Simulation summary

[r²SCAN+rVV10] chalcopyrite-type zinc silicon phosphide: decomposition energy for Zn(s) release = 1.06 eV per Zn atom